Computed values

With LDA, we obtain for a (110) slab of cubic VRuCoGa [F-43m] (8.2 Å thick film) a total magnetic moment per atom of 0.00 μ_B/atom.
Calculations on trigonal Ta3W4Mo2 [P-3m1] with HSE06 yield a density of states within about 0.2 eV of the Fermi energy of 0.349 states/eV per atom.
Calculations on iron replacing tungsten in 2H-WSe2 (1 in every 8 substituted) with PBEsol yield a calculated E_gap (HOMO-LUMO) of 0.000 eV.
Calculations on a (001) slab of tetragonal Cu8Sn [I4/mmm] (5.6 Å thick film) with r2SCAN+D3(BJ) yield a surface energy σ of 1.91 J m⁻².
With PBEsol, we obtain for triclinic ZrNb5C5 [P-1] a density of states within about 0.4 eV of the Fermi energy of 0.379 states/eV per atom.
Calculations on tetragonal RhCu4Ag4 [I4/mmm] with r²SCAN yield an enthalpy of formation of 0.15 eV atom⁻¹.
Calculations on tetragonal CaScSb [I4/mmm] with PBEsol (remark: without LO-TO splitting) yield an ω_max(Γ) of 238 cm⁻¹.
Calculations on a (11-20) slab of trigonal VMo2CrN4 [P3m1] (4.2 Å thick film) with PBEsol+DMFT yield a largest paramagnetic-state d-shell local moment at long times of 0.736 Bohr magnetons, an instantaneous d-shell moment (maximum over sites) of 2.074 Bohr magnetons and a quasiparticle mass enhancement of 1.440.
Calculations on silicon replacing phosphorus in ADP (H6PNO4) [I-42d] (1 in every 4 substituted) with vdW-DF-cx (remark: doubtful: the cell's symmetry or starting geometry may have kept it from a lower structure) yield a highest spin moment of any atom of 0.232 Bohr magnetons.
With PBEsol, we obtain for selenium replacing tellurium in trigonal Sc6RuTe2 [P31m] (1 in every 6 substituted) a density of states within about 0.4 eV of the Fermi energy of 0.961 states/eV per atom.
With TPSS, we obtain for the (10-10) surface of KBiS2 [P-3m1] (3.5 Å film) (remark: doubtful: it includes the strain energy of another functional's geometry) a surface energy σ of 0.47 J m⁻².
Calculations on ScNiGa2 [Cmcm] with vdW-DF3-opt1 yield a density of states within about 0.2 eV of the Fermi energy of 0.400 states/eV per atom.